First-principles data

With anisotropic Eliashberg theory in r2SCAN, we obtain for rhombohedral LiBeSc2Ti4N7 [R3m] an anisotropic Eliashberg T_c (r2SCAN) of 10.7 K.
With anisotropic Eliashberg theory in r2SCAN, we obtain for tetragonal Ti4TaN5 [I4/m] an anisotropic Eliashberg T_c (r2SCAN) of 15.3 K.
With anisotropic Eliashberg theory in r2SCAN, we obtain for cubic Nb6GaGe [Pm-3] an anisotropic Eliashberg T_c (r2SCAN) of 29.6 K.
With anisotropic Eliashberg theory in r2SCAN, we obtain for cubic Ti8CN6 [Fm-3m] an anisotropic Eliashberg T_c (r2SCAN) of 3.6 K.
Calculations on tetragonal YZrAl6 [P4/mmm] with anisotropic Eliashberg theory in r2SCAN yield an anisotropic Eliashberg T_c (r2SCAN) of 0.0 K.
With anisotropic Eliashberg theory in r2SCAN, we obtain for hexagonal Mg2CuAl3 [P63/mmc] an anisotropic Eliashberg T_c (r2SCAN) of 0.2 K.
Calculations on rhombohedral SrPd2Sn [R-3m] with anisotropic Eliashberg theory in r2SCAN yield an anisotropic Eliashberg T_c (r2SCAN) of 0.1 K.
Calculations on Heusler LuNi2Sn [Fm-3m] with anisotropic Eliashberg theory in r2SCAN yield an anisotropic Eliashberg T_c (r2SCAN) of 1.7 K.
With anisotropic Eliashberg theory in r2SCAN, we obtain for tetragonal W5Re3 [P-4m2] an anisotropic Eliashberg T_c (r2SCAN) of 13.5 K.
With anisotropic Eliashberg theory in r2SCAN, we obtain for tetragonal MgInSe2 [P4/mmm] an anisotropic Eliashberg T_c (r2SCAN) of 3.6 K.
Calculations on trigonal Hf6Se2S [P-3m1] with anisotropic Eliashberg theory in r2SCAN yield an anisotropic Eliashberg T_c (r2SCAN) of 0.0 K.
Calculations on orthorhombic NdBi2 [Cmce] with anisotropic Eliashberg theory in r2SCAN yield an anisotropic Eliashberg T_c (r2SCAN) of 0.1 K.
With anisotropic Eliashberg theory in r2SCAN, we obtain for tetragonal Er2Au2Sn [P42/mnm] an anisotropic Eliashberg T_c (r2SCAN) of 0.3 K.
With anisotropic Eliashberg theory in r2SCAN, we obtain for tetragonal PdPb3Bi2 [P4/nmm] an anisotropic Eliashberg T_c (r2SCAN) of 6.4 K.
With anisotropic Eliashberg theory in r2SCAN, we obtain for orthorhombic Ti5ZnB4N [Pmmm] an anisotropic Eliashberg T_c (r2SCAN) of 0.1 K.
Calculations on Heusler AgAuZn2 with anisotropic Eliashberg theory in r2SCAN yield an anisotropic Eliashberg T_c (r2SCAN) of 0.4 K.